* one H atom captured by and sitting in an O vacancy of amorphous InGaZnO4, charge +1, H coordinated by Ga at 1.61 Å and Zn at 1.94 Å, nearest-neighbour O of H at 2.64 Å: r2SCAN (remark: a learned potential made the glass; this method's wavenumbers just missed their lab check) highest harmonic wavenumber of H 1740 cm-1, Bader charge of H -0.45 e
* SF6 adsorbed on α-cristobalite SiO2(101) with 4.9 single silanols per nm², coverage 0.61 per nm², intact: r2SCAN+rVV10 deformation energy of the surface 0.00 eV, deformation energy of the adsorbate 0.00 eV, interaction energy of the deformed adsorbate and surface -0.30 eV, nonlocal dispersion term of the adsorption energy -0.22 eV
* decomposition of surface-bound H2O to surface-bound OH and H on Ir(111) with 5.8 coadsorbed O atoms per nm², cell cross-section 1.03 nm^2: rev-vdW-DF2 (remark: this method missed its lab check on clean surfaces' barriers; any barrier to entering the layer is left out) energy of the transition state relative to the gas-phase reactant 0.28 eV
* TiO2:Si (rutile, 1 Si_Ti in 8 f.u.), coherent (101) epitaxy on RuO2, no misfit relaxation, film symmetry P-1: LDA (remark: not checked against measurements) strain energy relative to the stress-free cell 3.6 meV per formula unit, mean in-plane stress (positive if tensile) -1.4 GPa, strain imposed on the film's plane through the basal lattice constant (positive if tensile) -1.69 %, strain imposed on the film's plane through lattice constant c (positive if tensile) 6.31 %
* amorphous TiO2 with 4.1 OH/nm², reaction MoCl5 → MoCl4* + Cl* at a full inhibitor layer of butanethiol (bound by BuSH + OH* → C4H9S* + H2O; 2.7 per nm²), less one molecule per cell,, 1.46 nm² supercell, gas pressure 10 Pa: transition-state theory on r2SCAN+rVV10 (remark: not checked against measurements; from a constrained structure, not a true saddle; one patch of a glass that a learned potential made; the top may be a constrained point on the way into the layer; with estimated vibrations) log10 of the prefactor of the reaction from the adsorbed state in s⁻¹ (400 °C) 13.2, log10 of the rate constant of the reaction from the adsorbed state in s⁻¹ (400 °C) 3.4
* loss of one H atom from adsorbed CH3C(CH2)C(CH2)CH2 to the surface, forming CH3C(CH)C(CH2)CH2* and H*, on Al-terminated RuAl(100): RPBE//rev-vdW-DF2 (remark: not checked against measurements) reaction energy (each species adsorbed separately) 0.38 eV
* amorphous HfO2 with 6.7 OH/nm², reaction O-[C3H9Si]* + Ru(EtCp)2 → O-Ru(EtCp)* + [C3H9Si]EtCp (Ru(EtCp)2 = bis(ethylcyclopentadienyl)ruthenium) at a full inhibitor layer of (dimethylamino)trimethylsilane (bound by SiMe3(NMe2) + H* → SiC3H9* + C2H7N; 2.5 per nm²), less one molecule per cell,, simulation cell cross-section 1.19 nm²: HSE06-D3(BJ)//r2SCAN+rVV10 (remark: not checked against measurements; one patch of a glass that a learned potential made) reaction energy (from the separated reactants to the adsorbed products) 3.03 eV, reaction energy (from the separated reactants to the separated products) 3.53 eV
* gaseous HfCl2(NEtMe), name: dichloro(ethylmethylamido)hafnium: ωB97X-D3(BJ) Hirshfeld charge on the Hf atom 0.53 e, Hirshfeld charge on each Cl atom -0.23 e, Hirshfeld charge on the ethylmethylamido ligand -0.08 e, Hirshfeld spin population on the Hf atom 0.94, Hirshfeld spin population on each Cl atom 0.02, Hirshfeld spin population on the ethylmethylamido ligand 0.02
* the reaction Si3H8* → SiH3SiHSiH3* + H* on Si-terminated NbSi2(10-12): r2SCAN+rVV10//rev-vdW-DF2 (remark: the same calculation in rev-vdW-DF2 missed its lab check; it probably has a faster way to split) activation barrier from the adsorbed reactant 0.13 eV, energy of the transition state relative to the gas-phase reactant -1.47 eV
* Co substituting for Rh at the Σ3 (111)[1-10] symmetric tilt grain boundary in CsCl-type RhAl, one solute atom per 0.61 nm²: PBEsol (remark: not checked against measurements) segregation energy from a substitutional site in bulk RhAl (negative if bound) (most stable site) 0.10 eV
* unsupported (001) nanosheet comprising 6 cationic layers of orthorhombic Pca21-ZrO2, polar axis along c, 1×2 supercell (53 Å²) with 2 OH⁻ adsorbed on the positive surface and 2 H⁺ on the negative surface, 1 Sr substituting for Zr and 1 oxygen vacancy, dopants in the outermost cation layer of the negative polar surface: one-shot HSE06 on r2SCAN+rVV10 orbitals and geometries (remark: not checked against measurements; sensitive to the arrangement of H; the k-mesh can miss a band edge) ionisation energy (polarization's positive face) 7.44 eV, ionisation energy (polarization's negative face) 7.28 eV, electron affinity (polarization's positive face) 2.22 eV, electron affinity (polarization's negative face) 2.07 eV, calculated band gap (counting any surface states) 5.22 eV
* surface reaction CHNH(ads) → HCN(ads) + H(ads) on the Mo/N-terminated (001) plane of β-Mo2N: optB88-vdW//rev-vdW-DF2 (remark: the same calculation in rev-vdW-DF2 missed its lab check) activation barrier from the adsorbed reactant 1.13 eV
* Ca and Zr co-doped wurtzite AlN (25% and 25% of cation sites, respectively), zero pressure, single Al24Ca12Zr12N48 SQS realization, lowest switching path found with all atoms free to move independently, 48 f.u.: r2SCAN+rVV10 (remark: not checked against measurements) switching barrier 33.1 meV per formula unit
* Si-terminated NiSi2(111) with one Si atom in the surface plane replaced by C, off-site relaxation of C: rev-vdW-DF2 (remark: this method missed its lab check on pure metals) substitution energy (C taken from gaseous CH4 minus 2 H2, Si returned to solid Si) 4.30 eV
* amorphous indium gallium oxide with an atomic In:Ga ratio of 1:5, Ga atom (bonded to 5 O; 3.56 Å from the defect) at an O vacancy holding one H (charge -1; as H on metal; the missing O was bonded to 3 Ga; nearest metals Ga at 2.1 Å, Ga at 2.2 Å, Ga at 2.3 Å, Ga at 3.1 Å and Ga at 3.7 Å): r2SCAN (remark: such values missed their lab check; a learned potential made the glass; metals trap two of the electrons, and in HSE06 such forms are almost never as stable as charge +1; includes a lasting rearrangement of the glass) quadrupole coupling C_Q of ⁷¹Ga 20.0 MHz, field-gradient asymmetry η 0.82
* cyclo-CH(O)CH2CH2CHCHCH adsorption structure on Mo(110): RPBE//rev-vdW-DF2 (remark: the same calculation in rev-vdW-DF2 missed its lab check) formation energy (against H2O(g), CH4(g) and H2(g)) 6.17 eV